## ZrSiO4 (I41/amd), Rh_{Si}, 25% Rh-doped
HSE06 results
lattice parameter a: 6.640 Å
cell length c: 6.086 Å
mean dopant-site bond length (CN = 4): 1.891 Å
relative variation of the volume per atom: 2.663 %